[r2SCANh] Li2ZnPbO4 (I-42m): computed electronic band gap = 2.10 eV
[DFT (r2SCAN)] anti-NiAs-type niobium mononitride, (11-20) biaxial strain, ε = +1%: electronic DOS in a window of about ±0.2 eV centered on the Fermi energy = 0.182 states/eV per atom, avg. Fermi velocity vF = 4.305 10⁵ m/s, strain energy = 4.471 meV atom⁻¹, mean biaxial stress (tension positive) = 6.544 GPa
[MACE-MPA-0 (machine-learned potential)] cubic ScIrCoGa intermetallic (F-43m, #216): average volume per atom = 14.5 Å^3/atom
[DFT (r2SCAN)] Cd2HgZnTeSe2S (Pm): ΔEf = -0.60 eV/atom
[DFT-PBEsol] rhombohedral CuGePSe (R3m, #160): average volume per atom = 20.1 Å^3/atom
[TASK] monoclinic CaFeOTe (P2_1/m, #11): max. atomic spin moment ms = 3.559 μ_B
[PET-OMat-S (machine-learned potential)] BaCdAu2Ga (I-4m2): bulk modulus K = 51 GPa
[hybrid DFT (HSE06)] GeSi7 (P-4m2), +3% biaxial strain in the (001) plane: computed smallest valence-to-conduction band gap at the same k-point = 0.815 eV
[HISS] trigonal AlB2P2Sb (P3m1, #156): polycrystalline shear wave velocity = 4.773 km/s, ΘD (elastic) = 616.5 K
[DFT-PBEsol] Cs3TaO8 (I-42m): elastic constant C33 = 41.55 GPa, elastic constant C44 = 8.36 GPa, Poisson's ratio (Hill) = 0.327, longitudinal wave speed cL in a polycrystal = 2.956 km/s, polycrystalline shear wave velocity = 1.500 km/s, ΘD (elastic) = 189.0 K
[DFT (r2SCAN)] orthorhombic ordered Hg0.4Cd0.6S0.2Se0.8 (Imm2, #44): bulk modulus K = 52 GPa
[MS1] trigonal copper thorium antimonide (Cu2ThSb2) (P-3m1, #164) (remark: doubtful: the cell isn't fully relaxed): average volume per atom = 22.6 Å^3/atom
[hybrid DFT (HSE06)] cubic chromium monogermanide (P2_13, #198), (001) biaxial strain, ε = +1.5% (remark: doubtful): average volume per atom = 16.3 Å^3/atom
[DFT-PBEsol] monoclinic rubidium cadmium zinc oxide (Rb2CdZn2O4) (C2/m, #12) (remark: doubtful): static dielectric constant = 12.9
[DFT-PBEsol] sulvanite-type Cu3VTe4 (P-43m): average volume per atom = 24.4 Å^3/atom
[vdW-DF3-opt2] tetragonal calcium tin telluride (CaSnTe2) (P4/mmm, #123): ΔEf = -1.02 eV/atom
[mBEEF] rhombohedral cadmium lead selenide (Cd3PbSe4) (R3m, #160), constrained to the Cd3HgSe4 lattice: computed electronic band gap = 1.26 eV
[MACE-MPA-0+D3(BJ) (machine-learned potential)] Y2InAlS6 (R3): G_VRH = 21.21 GPa, E_Hill = 58.15 GPa, elastic constant C11 = 120.5 GPa, elastic constant C12 = 79.62 GPa, elastic constant C13 = 53.12 GPa, elastic constant C33 = 86.40 GPa
[r2SCAN+D3(BJ)] orthorhombic scandium gallium telluride (ScGaTe3) (Cmc2_1, #36) (remark: without LO-TO splitting): highest phonon wavenumber at q = 0 (without LO–TO splitting) = 249 cm-1
[PET-MAD-S 1.6 (machine-learned potential)] tetragonal Rh2CuAl4 intermetallic (P4/mmm, #123): lowest zone-center optical phonon frequency (negative if imaginary) = 115.2 cm-1
[DFT-PBEsol] trigonal rubidium cesium palladium carbide (RbCsPdC2) (P3m1, #156) (remark: doubtful): directional harmonic mean hole mass ⟨1/mh*⟩⁻¹ = 0.589 m₀
[DFT-PBEsol] monoclinic Ca4PCl5 (C2/m, #12): average volume per atom = 26.7 Å^3/atom
[DFT-PBEsol] monoclinic ordered Cd0.6Zn0.4Se0.6Te0.4 (Cm, #8): conduction-band effective mass = 0.06 m₀
[hybrid DFT (HSE06)] trigonal Ga4N3P (P3m1, #156): computed electronic band gap = 0.00 eV
[MACE-MPA-0 (machine-learned potential)] rhombohedral Ba4N2HI (R-3m, #166): bulk modulus K = 36 GPa
[DFT (r2SCAN)] hexagonal Hf4C2AsSe (P-6m2, #187): electronic DOS in a window of about ±0.2 eV centered on the Fermi energy = 0.317 states/eV per atom
[rVV10] TiPt2S2Se4 (P3m1): bulk modulus K = 45 GPa
[r2SCAN+D3(BJ)] Sr2BiTaO6 (C2/m): orientationally averaged electronic relative permittivity εr,∞ = 4.997, orientationally averaged refractive index in the long-wavelength limit = 2.235
[DFT-PBEsol] rhombohedral beryllium zinc telluride (BeZn3Te4) (R3m, #160): lowest zone-center optical phonon frequency (negative if imaginary) = 35.77 cm-1
[hybrid DFT (HSE06)] tetragonal NaBaAgGeSe4 (I-4, #82), constrained to the NaBaAgSnSe4 lattice: computed smallest valence-to-conduction band gap at the same k-point = 2.137 eV
[DFT-PBEsol] rhombohedral zirconium vanadium nitride (ZrV2N3) (R32, #155), constrained to the ZrNb2N3 lattice: net spin moment = 0.12 Bohr magnetons per atom
[DFT-PBEsol] orthorhombic Hf6W3Pd2Au intermetallic (Cmmm, #65): longitudinal wave speed cL in a polycrystal = 4.064 km/s, polycrystalline shear wave velocity = 2.022 km/s, ΘD (elastic) = 257.9 K